Relaxed structures from a DFT study of the reaction O-Zr(NEtMe)3* + H2O → O-Zr(NEtMe)2(OH)* + HNEtMe (co-reactant's ligand exchange; following O-H* + Zr(NEtMe)4 → O-Zr(NEtMe)3* + HNEtMe; the grafted Zr is bonded to one O and two OH of the surface) on hydroxylated α-Al2O3(0001), with 15.3 bridging OH per nm²

They can include metastable forms, forms that only their symmetry keeps from distorting, and reference structures, such as a clean host or a free molecule. Many lattices were held, and may come from another functional. Learned potentials proposed many of the starting structures, and made any amorphous part.

A slab (49 Al, 9 C, 46 H, 3 N, 85 O and 1 Zr atoms), relaxed in r2SCAN+rVV10 with the first 35 atoms held:
193
Lattice="12.5758 0 0 -6.2879 10.891 0 0 0 25" pbc="T T F"
Al 0.001 0 6
Al 8.085 1.556 6
Al 3.594 3.112 6
Al -0.897 4.668 6
Al 7.187 6.224 6
Al 2.696 7.78 6
Al -1.796 9.335 6
O 11.002 0.59 6.137
O 1.299 1.069 6.137
O 3.871 1.453 6.137
O 6.511 2.146 6.137
O 9.383 2.625 6.137
O -0.621 3.009 6.137
O 2.019 3.702 6.137
O 4.892 4.181 6.137
O 7.464 4.565 6.137
O -2.472 5.258 6.137
O 0.401 5.737 6.137
O 2.972 6.121 6.137
O 5.612 6.814 6.137
O -4.091 7.293 6.137
O -1.519 7.677 6.137
O 1.121 8.369 6.137
O 3.994 8.848 6.137
O 6.565 9.233 6.137
O -3.37 9.925 6.137
O -0.498 10.404 6.137
O 2.074 10.789 6.137
Al 5.391 1.038 7.002
Al 0.899 2.594 7.002
Al 8.984 4.149 7.002
Al 4.492 5.705 7.002
Al 0.001 7.261 7.002
Al -4.491 8.817 7.002
Al 3.594 10.373 7.002
Al 2.695 0.517 7.278
Al 10.779 2.074 7.28
Al 6.291 3.63 7.277
Al 1.796 5.19 7.278
Al -2.694 6.743 7.277
Al 5.39 8.298 7.278
Al 0.9 9.855 7.279
O 4.272 0.072 8.279
O 6.787 0.561 8.277
O 9.599 0.93 8.276
O -0.216 1.625 8.281
O 2.294 2.12 8.284
O 5.107 2.489 8.28
O 7.873 3.176 8.278
O 10.387 3.667 8.281
O 0.616 4.043 8.284
O 3.377 4.731 8.278
O 5.89 5.222 8.275
O 8.704 5.597 8.273
O -1.112 6.29 8.278
O 1.397 6.782 8.276
O 4.21 7.154 8.273
O 6.973 7.843 8.275
O -3.095 8.34 8.271
O -0.285 8.714 8.273
O 2.479 9.402 8.277
O 4.99 9.892 8.274
O -4.778 10.268 8.277
Al 3.596 3.115 9.143
Al 7.194 6.218 9.144
Al -1.798 9.335 9.145
Al 6.282 10.889 9.148
Al 8.091 1.552 9.154
Al -0.899 4.67 9.155
Al 2.697 7.783 9.156
Al 5.389 1.041 9.605
Al 0.895 2.594 9.605
Al 8.99 4.141 9.61
Al 4.499 5.712 9.597
Al -0.005 7.27 9.605
Al -4.499 8.811 9.604
Al 3.589 10.365 9.613
O 2.975 6.341 10.433
O 5.808 6.694 10.45
O -1.528 7.904 10.448
O 8.36 0.121 10.463
O 11.182 0.472 10.462
O 1.104 0.959 10.46
O 3.855 1.688 10.461
O 6.696 2.034 10.463
O 9.202 2.512 10.466
O -0.596 3.229 10.495
O 2.191 3.613 10.492
O 4.698 4.079 10.469
O 7.47 4.783 10.453
O -2.279 5.141 10.458
O 0.208 5.627 10.465
O 8.305 7.182 10.456
O 1.305 8.26 10.453
O 3.801 8.731 10.462
O 6.555 9.442 10.457
O -3.192 9.813 10.454
O -0.694 10.305 10.456
Al 1.801 5.257 11.341
Al 2.681 0.513 11.36
Al 10.786 2.068 11.419
Al 6.302 3.625 11.379
Al -2.685 6.736 11.378
Al 5.378 8.267 11.403
Al 0.897 9.852 11.378
Al 8.072 1.571 11.726
Al 3.585 3.142 11.702
Al -0.907 4.673 11.732
Al 7.175 6.237 11.704
Al 2.658 7.784 11.746
Al -1.827 9.364 11.71
Al 6.241 10.851 11.709
O 4.22 7.298 12.522
O -0.284 8.881 12.527
O -4.766 10.443 12.543
O 4.039 0.009 12.608
O 6.931 0.444 12.601
H 4.801 0.616 12.637
O 9.606 1.107 12.588
O -0.431 1.466 12.634
H 0.422 1.914 12.63
O 2.377 2.062 12.58
O 5.105 2.647 12.556
O 7.657 3.094 12.624
O -2.009 3.544 12.591
O 6.037 5.105 12.57
H 3.941 5.282 12.63
O 8.711 5.769 12.569
O -1.301 6.21 12.599
O 1.592 6.636 12.616
H -0.567 6.852 12.619
O 6.771 7.747 12.621
O -2.937 8.222 12.603
H 7.523 8.364 12.634
O 2.266 9.324 12.619
O 5.116 9.743 12.587
H 3.03 9.929 12.639
H 8.411 3.711 12.653
O 0.676 4.343 12.726
O 3.185 4.659 12.668
H 1.04 3.446 12.792
H 7.312 0.153 13.435
H 2.721 1.765 13.43
H 6.385 4.846 13.427
H -2.541 7.945 13.436
H -0.113 9.079 13.448
H 9.779 1.398 13.487
H 5.331 2.826 13.469
H -1.783 3.399 13.532
H 8.822 6.1 13.463
H 4.287 7.263 13.485
H 5.404 9.459 13.459
H -4.572 10.578 13.47
Zr 1.661 5.677 14.415
H 0.907 2.151 14.571
H 4.518 4.52 14.68
H 1.36 8.662 14.726
H -2.171 6.318 14.893
H 3.903 9.007 14.973
H 3.47 2.302 15.099
H 5.589 5.84 15.184
H -0.34 8.936 15.204
O -1.486 3.45 15.28
N 3.496 6.243 15.313
H -0.545 3.749 15.397
C 4.628 5.337 15.397
H 5.427 8.185 15.391
H 2.696 0.739 15.463
C 1.335 2.45 15.53
N 0.396 6.951 15.496
C 0.587 8.386 15.455
N 1.335 3.903 15.622
H -2.018 4.204 15.554
C 2.713 1.805 15.718
H -2.251 7.914 15.665
C -2.075 6.849 15.847
C 4.452 8.507 15.779
H 0.655 2.025 16.289
C 3.646 7.314 16.295
H 4.716 4.895 16.404
C -0.674 6.594 16.412
H 0.898 8.786 16.436
H -2.851 6.511 16.542
H 2.661 7.665 16.611
H 4.632 9.241 16.572
H -0.587 5.534 16.667
H 3.058 1.878 16.752
C 1.654 4.291 17.002
H 1.612 5.376 17.131
H 4.131 6.913 17.201
H 2.657 3.973 17.314
H -0.561 7.146 17.362
H 0.931 3.848 17.708

A slab (49 Al, 9 C, 46 H, 3 N, 85 O and 1 Zr atoms), relaxed in r2SCAN+rVV10 with the first 35 atoms held:
193
Lattice="12.5758 0 0 -6.2879 10.891 0 0 0 25" pbc="T T F"
Al 0.001 0 6
Al 8.085 1.556 6
Al 3.594 3.112 6
Al -0.897 4.668 6
Al 7.187 6.224 6
Al 2.696 7.78 6
Al -1.796 9.335 6
O 11.002 0.59 6.137
O 1.299 1.069 6.137
O 3.871 1.453 6.137
O 6.511 2.146 6.137
O 9.383 2.625 6.137
O -0.621 3.009 6.137
O 2.019 3.702 6.137
O 4.892 4.181 6.137
O 7.464 4.565 6.137
O -2.472 5.258 6.137
O 0.401 5.737 6.137
O 2.972 6.121 6.137
O 5.612 6.814 6.137
O -4.091 7.293 6.137
O -1.519 7.677 6.137
O 1.121 8.369 6.137
O 3.994 8.848 6.137
O 6.565 9.233 6.137
O -3.37 9.925 6.137
O -0.498 10.404 6.137
O 2.074 10.789 6.137
Al 5.391 1.038 7.002
Al 0.899 2.594 7.002
Al 8.984 4.149 7.002
Al 4.492 5.705 7.002
Al 0.001 7.261 7.002
Al -4.491 8.817 7.002
Al 3.594 10.373 7.002
Al 2.694 0.517 7.278
Al 10.778 2.074 7.281
Al 6.292 3.63 7.277
Al 1.795 5.189 7.278
Al -2.694 6.742 7.277
Al 5.39 8.298 7.278
Al 0.9 9.855 7.279
O 4.273 0.072 8.278
O 6.788 0.561 8.278
O 9.599 0.929 8.277
O -0.216 1.625 8.28
O 2.294 2.119 8.282
O 5.107 2.49 8.28
O 7.872 3.175 8.278
O 10.387 3.666 8.28
O 0.616 4.044 8.284
O 3.377 4.732 8.28
O 5.889 5.222 8.275
O 8.703 5.597 8.27
O -1.11 6.291 8.277
O 1.399 6.783 8.278
O 4.209 7.153 8.275
O 6.972 7.842 8.275
O -3.095 8.34 8.271
O -0.284 8.715 8.273
O 2.479 9.403 8.278
O 4.99 9.892 8.275
O -4.779 10.268 8.276
Al 12.568 0 9.148
Al 3.595 3.112 9.141
Al 7.195 6.216 9.144
Al -1.798 9.335 9.144
Al 8.093 1.553 9.158
Al -0.9 4.669 9.157
Al 2.698 7.786 9.154
Al 5.391 1.041 9.606
Al 0.889 2.592 9.605
Al 8.991 4.138 9.612
Al 4.5 5.71 9.596
Al -0.006 7.27 9.604
Al -4.5 8.811 9.602
Al 3.592 10.37 9.616
O 7.468 4.782 10.448
O -2.279 5.146 10.445
O 2.978 6.342 10.442
O -1.528 7.907 10.445
O -3.192 9.815 10.45
O 8.361 0.118 10.469
O 11.181 0.474 10.469
O 1.104 0.958 10.456
O 3.856 1.688 10.46
O 6.697 2.031 10.464
O 9.201 2.51 10.468
O -0.595 3.229 10.496
O 2.192 3.61 10.489
O 4.698 4.08 10.472
O 0.209 5.629 10.465
O 5.806 6.692 10.452
O 8.302 7.182 10.452
O 1.306 8.259 10.457
O 3.801 8.731 10.464
O 6.554 9.44 10.455
O -0.694 10.306 10.459
Al 1.796 5.251 11.322
Al 2.678 0.512 11.353
Al 6.308 3.624 11.378
Al -2.688 6.737 11.371
Al 5.383 8.265 11.394
Al 0.896 9.853 11.381
Al 10.786 2.081 11.453
Al 8.079 1.569 11.732
Al 3.589 3.143 11.7
Al -0.934 4.663 11.739
Al 7.177 6.233 11.708
Al 2.663 7.789 11.743
Al -1.83 9.364 11.709
Al 6.237 10.849 11.706
O 8.718 5.763 12.546
O 4.222 7.282 12.528
O -0.286 8.879 12.529
O -4.766 10.441 12.537
O 4.038 0.011 12.608
O 6.931 0.441 12.605
H 4.802 0.616 12.629
O 9.603 1.108 12.611
O -0.429 1.448 12.641
O 2.38 2.062 12.581
O 5.107 2.646 12.554
O 7.661 3.094 12.624
O -2.002 3.54 12.606
O 6.046 5.099 12.578
H 3.912 5.296 12.648
O -1.3 6.219 12.584
O 1.589 6.641 12.622
H -0.582 6.877 12.589
O 6.769 7.744 12.622
O -2.947 8.225 12.589
H 7.528 8.353 12.637
O 2.266 9.319 12.629
O 5.115 9.732 12.59
H 0.419 1.903 12.671
H 8.434 3.69 12.654
O 0.676 4.334 12.715
O 3.169 4.656 12.669
H 3.022 9.934 12.658
H 1.029 3.43 12.764
H 7.322 0.156 13.436
H 2.743 1.747 13.416
H 6.424 4.821 13.417
H -2.587 7.942 13.435
H -0.12 9.088 13.449
H 9.791 1.462 13.487
H 5.353 2.802 13.466
H 8.876 5.987 13.465
H 4.335 7.374 13.477
H 5.427 9.467 13.459
H -4.576 10.576 13.465
H -1.775 3.474 13.616
Zr 1.556 5.649 14.364
H 0.945 2.002 14.622
H 4.481 4.482 14.601
H -2.28 6.342 14.773
H 1.336 8.583 14.775
H 3.457 2.591 15.043
O -1.375 3.484 15.059
H 3.718 8.834 15.087
H 5.453 5.842 15.167
H -0.364 8.892 15.216
H 3.006 0.914 15.421
C 4.545 5.251 15.371
N 3.342 6.065 15.383
H -0.049 3.752 15.525
N 0.294 6.881 15.468
H -2.309 7.958 15.545
H 5.253 8.045 15.524
C 0.538 8.31 15.477
C 1.366 2.327 15.574
H -2.098 3.753 15.631
C 2.839 1.963 15.693
N 1.077 3.767 15.711
C -2.195 6.883 15.719
C 4.262 8.334 15.896
H 0.792 1.784 16.341
H 4.696 4.755 16.346
C -0.835 6.532 16.319
H -3.006 6.575 16.388
C 3.48 7.115 16.391
H -0.834 5.455 16.497
H 0.835 8.671 16.477
H 3.216 2.09 16.71
H 2.491 7.436 16.724
H 4.415 9.062 16.699
C 1.365 4.183 17.096
H 1.162 5.245 17.235
H 2.418 4.024 17.339
H 3.982 6.699 17.281
H -0.721 7.024 17.302
H 0.75 3.611 17.807

A slab (49 Al, 9 C, 46 H, 3 N, 85 O and 1 Zr atoms), relaxed in r2SCAN+rVV10 with the first 35 atoms held:
193
Lattice="12.5758 0 0 -6.2879 10.891 0 0 0 25" pbc="T T F"
Al 0.001 0 6
Al 8.085 1.556 6
Al 3.594 3.112 6
Al -0.897 4.668 6
Al 7.187 6.224 6
Al 2.696 7.78 6
Al -1.796 9.335 6
O 11.002 0.59 6.137
O 1.299 1.069 6.137
O 3.871 1.453 6.137
O 6.511 2.146 6.137
O 9.383 2.625 6.137
O -0.621 3.009 6.137
O 2.019 3.702 6.137
O 4.892 4.181 6.137
O 7.464 4.565 6.137
O -2.472 5.258 6.137
O 0.401 5.737 6.137
O 2.972 6.121 6.137
O 5.612 6.814 6.137
O -4.091 7.293 6.137
O -1.519 7.677 6.137
O 1.121 8.369 6.137
O 3.994 8.848 6.137
O 6.565 9.233 6.137
O -3.37 9.925 6.137
O -0.498 10.404 6.137
O 2.074 10.789 6.137
Al 5.391 1.038 7.002
Al 0.899 2.594 7.002
Al 8.984 4.149 7.002
Al 4.492 5.705 7.002
Al 0.001 7.261 7.002
Al -4.491 8.817 7.002
Al 3.594 10.373 7.002
Al 2.695 0.517 7.278
Al 10.779 2.073 7.28
Al 6.29 3.63 7.278
Al 1.797 5.19 7.276
Al -2.695 6.743 7.277
Al 5.39 8.298 7.279
Al 0.899 9.854 7.279
O 4.273 0.071 8.281
O 6.786 0.56 8.278
O 9.601 0.933 8.278
O -0.215 1.623 8.283
O 2.294 2.115 8.281
O 5.106 2.489 8.28
O 7.873 3.176 8.281
O 10.386 3.668 8.28
O 0.615 4.042 8.279
O 3.378 4.733 8.276
O 5.891 5.223 8.275
O 8.704 5.597 8.276
O -1.115 6.291 8.274
O 1.398 6.783 8.273
O 4.21 7.153 8.274
O 6.972 7.844 8.277
O -3.096 8.34 8.272
O -0.287 8.714 8.273
O 2.48 9.404 8.277
O 4.991 9.894 8.277
O -4.777 10.268 8.28
Al 3.594 3.114 9.14
Al -0.898 4.671 9.143
Al 7.192 6.219 9.147
Al -1.8 9.334 9.149
Al 8.091 1.551 9.154
Al 2.697 7.785 9.158
Al 6.284 10.888 9.152
Al 5.389 1.039 9.608
Al 0.897 2.592 9.602
Al 8.987 4.143 9.61
Al 4.497 5.711 9.598
Al -0.005 7.273 9.602
Al -4.498 8.812 9.606
Al 3.59 10.364 9.614
O 0.209 5.632 10.449
O 2.974 6.346 10.44
O -1.531 7.901 10.447
O 1.306 8.259 10.448
O 8.36 0.128 10.456
O 11.184 0.471 10.473
O 1.102 0.961 10.469
O 3.858 1.686 10.465
O 6.697 2.036 10.463
O 9.207 2.521 10.476
O -0.606 3.223 10.483
O 2.199 3.606 10.469
O 4.704 4.078 10.461
O 7.47 4.784 10.457
O -2.279 5.137 10.463
O 5.805 6.694 10.454
O 8.302 7.182 10.458
O 3.807 8.73 10.46
O 6.556 9.443 10.463
O -3.19 9.815 10.456
O -0.692 10.3 10.463
Al 1.806 5.252 11.344
Al 2.685 0.515 11.363
Al 10.788 2.067 11.413
Al 6.298 3.627 11.383
Al -2.691 6.739 11.379
Al 5.376 8.266 11.402
Al 0.901 9.853 11.38
Al 8.067 1.572 11.727
Al 3.587 3.152 11.695
Al -0.896 4.676 11.703
Al 7.173 6.234 11.71
Al -1.82 9.365 11.72
Al 6.244 10.853 11.719
Al 2.65 7.776 11.751
O 4.213 7.295 12.54
O -0.275 8.88 12.527
O -4.763 10.45 12.548
O 4.038 0.011 12.613
O 6.926 0.446 12.591
H 4.805 0.611 12.647
O 9.608 1.111 12.578
O 2.377 2.072 12.589
O 5.101 2.653 12.559
O 7.654 3.093 12.628
O -1.978 3.555 12.63
O 0.693 4.318 12.622
O 3.161 4.665 12.632
O 6.035 5.105 12.574
H 3.899 5.307 12.648
O 8.716 5.765 12.569
O -1.292 6.215 12.592
O 1.566 6.648 12.634
H -0.574 6.878 12.568
O 6.77 7.746 12.624
O -2.943 8.225 12.594
H 7.526 8.358 12.633
O 2.284 9.339 12.577
O 5.121 9.74 12.602
H 3.05 9.94 12.601
O -0.438 1.465 12.661
H 0.416 1.91 12.706
H 1.083 3.432 12.698
H 8.396 3.722 12.668
H 7.253 0.139 13.442
H 2.742 1.781 13.432
H 6.355 4.855 13.444
H 9.762 1.377 13.486
H 5.322 2.864 13.467
H -1.59 3.373 13.496
H 8.834 6.071 13.47
H 4.305 7.334 13.497
H -2.583 7.99 13.456
H -0.049 8.862 13.46
H 5.433 9.446 13.462
H -4.542 10.546 13.474
Zr 1.39 5.711 14.432
H -1.138 5.338 14.523
H 4.19 4.317 14.599
H 1.932 8.799 14.626
H 1.258 1.643 14.853
O -0.44 4.904 15.031
H 3.764 2.187 15.058
H -2.206 7.155 15.15
H 5.324 5.555 15.155
H 0.406 9.505 15.176
C 4.364 5.056 15.38
C 1.166 8.725 15.397
H 4.031 8.688 15.411
H -1.721 8.854 15.382
N 3.259 5.991 15.462
N 0.595 7.396 15.452
H 3.356 0.553 15.611
C 3.206 1.619 15.808
C 1.728 1.97 15.787
H 0.454 3.538 15.761
H 5.427 7.652 15.772
N 1.455 3.406 15.925
C -1.823 7.881 15.876
C 4.487 8.046 16.173
H 4.519 4.516 16.333
C -0.488 7.378 16.429
H 1.605 9.035 16.362
H 1.22 1.411 16.593
C 3.525 6.917 16.556
H -2.572 7.986 16.667
H 3.658 1.844 16.777
H -0.638 6.361 16.797
H 2.585 7.346 16.909
H 4.733 8.674 17.037
C 1.734 3.895 17.279
H -0.205 8.004 17.293
H 1.313 4.895 17.398
H 3.955 6.369 17.415
H 2.809 3.967 17.451
H 1.298 3.238 18.048

A slab (49 Al, 9 C, 46 H, 3 N, 85 O and 1 Zr atoms), relaxed in r2SCAN+rVV10 with the first 35 atoms held:
193
Lattice="12.5758 0 0 -6.2879 10.891 0 0 0 25" pbc="T T F"
Al 0.001 0 6
Al 8.085 1.556 6
Al 3.594 3.112 6
Al -0.897 4.668 6
Al 7.187 6.224 6
Al 2.696 7.78 6
Al -1.796 9.335 6
O 11.002 0.59 6.137
O 1.299 1.069 6.137
O 3.871 1.453 6.137
O 6.511 2.146 6.137
O 9.383 2.625 6.137
O -0.621 3.009 6.137
O 2.019 3.702 6.137
O 4.892 4.181 6.137
O 7.464 4.565 6.137
O -2.472 5.258 6.137
O 0.401 5.737 6.137
O 2.972 6.121 6.137
O 5.612 6.814 6.137
O -4.091 7.293 6.137
O -1.519 7.677 6.137
O 1.121 8.369 6.137
O 3.994 8.848 6.137
O 6.565 9.233 6.137
O -3.37 9.925 6.137
O -0.498 10.404 6.137
O 2.074 10.789 6.137
Al 5.391 1.038 7.002
Al 0.899 2.594 7.002
Al 8.984 4.149 7.002
Al 4.492 5.705 7.002
Al 0.001 7.261 7.002
Al -4.491 8.817 7.002
Al 3.594 10.373 7.002
Al 2.695 0.517 7.279
Al 10.779 2.073 7.28
Al 6.291 3.63 7.277
Al 1.797 5.19 7.277
Al -2.694 6.743 7.278
Al 5.39 8.298 7.278
Al 0.899 9.855 7.278
O 4.272 0.071 8.277
O 6.786 0.56 8.275
O 9.599 0.931 8.277
O -0.216 1.625 8.282
O 2.292 2.12 8.282
O 5.106 2.489 8.279
O 7.873 3.175 8.278
O 10.387 3.666 8.282
O 0.614 4.043 8.283
O 3.377 4.732 8.275
O 5.891 5.222 8.275
O 8.705 5.596 8.276
O -1.113 6.29 8.278
O 1.397 6.783 8.276
O 4.211 7.154 8.273
O 6.974 7.842 8.276
O -3.095 8.34 8.272
O -0.285 8.714 8.272
O 2.48 9.403 8.276
O 4.991 9.893 8.274
O -4.777 10.268 8.277
Al 3.597 3.115 9.141
Al -0.899 4.67 9.15
Al 7.194 6.217 9.149
Al -1.799 9.337 9.147
Al 6.285 10.888 9.147
Al 8.087 1.551 9.152
Al 2.699 7.783 9.155
Al 5.384 1.042 9.609
Al 0.898 2.591 9.604
Al 8.985 4.143 9.612
Al 4.503 5.709 9.597
Al -0.005 7.274 9.603
Al -4.496 8.81 9.607
Al 3.588 10.364 9.61
O 2.979 6.344 10.431
O -1.528 7.902 10.447
O 8.359 0.123 10.459
O 11.183 0.47 10.462
O 1.101 0.961 10.466
O 3.843 1.683 10.453
O 6.695 2.035 10.462
O 9.207 2.515 10.469
O -0.596 3.226 10.498
O 2.19 3.618 10.485
O 4.695 4.077 10.465
O 7.468 4.781 10.457
O -2.275 5.132 10.466
O 0.211 5.627 10.456
O 5.81 6.695 10.451
O 8.308 7.179 10.459
O 1.306 8.262 10.451
O 3.801 8.733 10.462
O 6.556 9.442 10.457
O -3.194 9.813 10.459
O -0.694 10.304 10.453
Al 1.805 5.263 11.329
Al 2.678 0.516 11.381
Al 10.79 2.06 11.397
Al 6.292 3.623 11.401
Al -2.68 6.734 11.382
Al 5.379 8.266 11.4
Al 0.895 9.854 11.377
Al 8.065 1.575 11.722
Al 3.576 3.13 11.696
Al -0.889 4.677 11.723
Al 7.18 6.235 11.71
Al 2.655 7.786 11.747
Al -1.828 9.365 11.711
Al 6.244 10.848 11.709
O 5.097 2.655 12.539
O 4.219 7.301 12.521
O -0.282 8.883 12.523
O 4.039 0.003 12.606
O 6.93 0.447 12.596
H 4.789 0.622 12.648
O 9.608 1.104 12.57
O -0.436 1.464 12.642
O 2.37 2.063 12.598
O 7.663 3.094 12.626
O -1.998 3.548 12.615
O 6.036 5.11 12.569
H 3.977 5.261 12.619
O 8.719 5.76 12.566
O -1.29 6.205 12.594
O 1.585 6.636 12.611
H -0.551 6.841 12.627
O 6.772 7.748 12.621
O -2.931 8.214 12.606
H 7.522 8.367 12.646
O 2.263 9.325 12.623
O 5.115 9.743 12.59
H 3.031 9.925 12.636
O -4.773 10.437 12.553
H 0.433 1.886 12.683
H 1.089 3.431 12.723
H 8.403 3.726 12.652
O 0.696 4.324 12.706
O 3.2 4.662 12.668
H 7.294 0.159 13.438
H 6.351 4.835 13.433
H -2.539 7.933 13.439
H -0.113 9.072 13.447
H 9.764 1.348 13.483
H 2.774 1.874 13.472
H 5.156 2.719 13.496
H -1.676 3.31 13.488
H 8.847 6.051 13.471
H 4.292 7.281 13.483
H 5.42 9.45 13.453
H -4.588 10.633 13.472
Zr 1.75 5.636 14.388
H -0.067 2.883 14.491
H 4.669 4.617 14.713
H 1.232 8.601 14.782
H -2.134 5.943 14.915
O 3.644 2.299 15
H 3.823 9.058 14.963
H 5.651 6.036 15.137
H 1.412 1.011 15.214
H 2.859 2.902 15.213
H -0.51 8.696 15.18
N 3.535 6.281 15.32
C 4.738 5.469 15.39
H 5.373 8.325 15.447
C 0.323 2.873 15.51
N 0.412 6.797 15.493
C 0.456 8.242 15.471
N 1.425 3.826 15.599
H -0.26 0.805 15.745
H 3.686 1.652 15.71
H -2.307 7.525 15.709
C 4.367 8.594 15.793
C 0.637 1.419 15.87
C -2.045 6.473 15.868
H -0.504 3.202 16.169
C 3.608 7.366 16.296
H 4.881 5.064 16.407
C -0.618 6.314 16.398
H 0.683 8.657 16.47
H -0.446 5.252 16.587
H -2.768 6.064 16.581
H 2.599 7.667 16.585
H 4.48 9.34 16.588
H 0.975 1.314 16.905
C 1.836 3.985 16.998
H 2.495 4.85 17.106
H 4.093 6.994 17.216
H 2.381 3.11 17.388
H -0.532 6.825 17.374
H 0.97 4.135 17.661

A slab (49 Al, 9 C, 46 H, 3 N, 85 O and 1 Zr atoms), relaxed in r2SCAN+rVV10 with the first 35 atoms held:
193
Lattice="12.5758 0 0 -6.2879 10.891 0 0 0 25" pbc="T T F"
Al 0.001 0 6
Al 8.085 1.556 6
Al 3.594 3.112 6
Al -0.897 4.668 6
Al 7.187 6.224 6
Al 2.696 7.78 6
Al -1.796 9.335 6
O 11.002 0.59 6.137
O 1.299 1.069 6.137
O 3.871 1.453 6.137
O 6.511 2.146 6.137
O 9.383 2.625 6.137
O -0.621 3.009 6.137
O 2.019 3.702 6.137
O 4.892 4.181 6.137
O 7.464 4.565 6.137
O -2.472 5.258 6.137
O 0.401 5.737 6.137
O 2.972 6.121 6.137
O 5.612 6.814 6.137
O -4.091 7.293 6.137
O -1.519 7.677 6.137
O 1.121 8.369 6.137
O 3.994 8.848 6.137
O 6.565 9.233 6.137
O -3.37 9.925 6.137
O -0.498 10.404 6.137
O 2.074 10.789 6.137
Al 5.391 1.038 7.002
Al 0.899 2.594 7.002
Al 8.984 4.149 7.002
Al 4.492 5.705 7.002
Al 0.001 7.261 7.002
Al -4.491 8.817 7.002
Al 3.594 10.373 7.002
Al 2.694 0.518 7.279
Al 10.779 2.073 7.279
Al 6.29 3.63 7.278
Al 1.797 5.19 7.277
Al -2.694 6.743 7.276
Al 5.39 8.298 7.279
Al 0.9 9.854 7.277
O 4.27 0.072 8.281
O 6.784 0.56 8.274
O 9.599 0.93 8.275
O -0.214 1.624 8.282
O 2.295 2.119 8.287
O 5.103 2.488 8.285
O 7.871 3.175 8.277
O 10.386 3.666 8.279
O 0.616 4.042 8.283
O 3.378 4.731 8.278
O 5.89 5.221 8.276
O 8.703 5.597 8.273
O -1.113 6.291 8.274
O 1.398 6.783 8.273
O 4.211 7.153 8.272
O 6.974 7.844 8.276
O -3.095 8.342 8.272
O -0.286 8.714 8.27
O 2.481 9.402 8.275
O 4.992 9.892 8.274
O -4.776 10.269 8.28
Al 8.089 1.55 9.149
Al -0.9 4.671 9.147
Al 7.193 6.219 9.147
Al -1.798 9.335 9.14
Al 3.593 3.118 9.151
Al 2.7 7.783 9.157
Al 6.284 10.888 9.151
Al 5.383 1.041 9.606
Al 0.898 2.594 9.607
Al 8.987 4.142 9.608
Al 4.501 5.711 9.6
Al -0.002 7.27 9.6
Al -4.496 8.812 9.61
Al 3.591 10.362 9.611
O 0.208 5.627 10.449
O 2.976 6.34 10.433
O 5.811 6.697 10.45
O -1.529 7.9 10.441
O 1.309 8.26 10.443
O 8.358 0.123 10.453
O 11.187 0.469 10.459
O 1.104 0.963 10.469
O 3.849 1.683 10.477
O 6.692 2.034 10.462
O 9.2 2.511 10.461
O -0.603 3.226 10.488
O 2.194 3.613 10.493
O 4.696 4.076 10.472
O 7.47 4.783 10.455
O -2.278 5.137 10.457
O 8.31 7.182 10.459
O 3.803 8.731 10.461
O 6.56 9.445 10.461
O -3.19 9.815 10.468
O -0.69 10.301 10.45
Al 1.796 5.262 11.339
Al 2.671 0.517 11.38
Al 10.786 2.059 11.391
Al 6.297 3.627 11.382
Al -2.68 6.731 11.381
Al 5.379 8.27 11.404
Al 0.905 9.85 11.368
Al 8.066 1.574 11.721
Al 3.578 3.135 11.72
Al -0.895 4.674 11.718
Al 7.18 6.241 11.709
Al -1.811 9.342 11.696
Al 6.252 10.855 11.718
Al 2.652 7.776 11.752
O 4.221 7.304 12.523
O -0.268 8.878 12.51
O 4.098 0.011 12.591
O 6.928 0.445 12.593
H 4.863 0.621 12.566
O 9.605 1.099 12.558
O -0.458 1.469 12.64
O 2.368 2.074 12.617
O 5.108 2.644 12.556
O 7.656 3.095 12.621
O -2.037 3.554 12.572
H 8.399 3.724 12.647
O 6.034 5.11 12.563
H 3.969 5.276 12.622
O 8.717 5.768 12.568
O -1.294 6.202 12.594
O 1.578 6.635 12.612
H -0.538 6.818 12.629
O 6.773 7.75 12.621
O -2.919 8.222 12.613
O 2.272 9.33 12.607
O 5.12 9.747 12.591
H 3.046 9.921 12.618
O -4.761 10.461 12.57
H 0.393 1.913 12.735
H 1.068 3.437 12.741
O 0.684 4.33 12.682
O 3.203 4.666 12.674
H 7.521 8.37 12.656
H 7.295 0.139 13.427
H 6.35 4.862 13.436
H -2.521 7.923 13.437
H -0.071 8.985 13.441
H 9.804 1.278 13.478
H 2.602 1.844 13.532
H 5.315 2.803 13.478
H -1.809 3.343 13.48
H 8.854 6.056 13.473
H 4.31 7.242 13.483
H 5.413 9.457 13.46
H -4.607 10.63 13.507
H 3.609 0.131 14.15
Zr 1.765 5.619 14.412
H -0.482 3.265 14.516
H 4.606 4.427 14.721
H 1.411 8.663 14.661
O 3.013 0.443 14.884
H 3.972 8.955 14.998
H -1.976 5.996 15.104
H 0.802 1.188 15.186
H 5.698 5.756 15.178
H -0.282 8.875 15.21
N 3.607 6.174 15.324
C 4.735 5.266 15.411
H 5.514 8.147 15.377
C 0.685 8.373 15.429
C -0.059 3.158 15.516
N 1.163 3.937 15.548
N 0.562 6.937 15.519
H 3.429 0.243 15.726
H 11.676 1.174 15.67
H -2.139 7.669 15.681
C 0.064 1.668 15.829
C 4.543 8.452 15.787
C -1.875 6.646 15.978
H -0.797 3.589 16.223
C 3.756 7.247 16.307
H 4.835 4.845 16.427
H 1.019 8.818 16.384
C -0.44 6.565 16.507
H 2.767 7.582 16.629
H 4.731 9.179 16.584
H -2.595 6.337 16.743
C 1.825 3.797 16.839
H -0.251 5.543 16.84
H 0.358 1.498 16.868
H 2.303 2.813 16.962
H 2.6 4.558 16.96
H 4.255 6.852 17.208
H -0.346 7.21 17.4
H 1.111 3.916 17.674
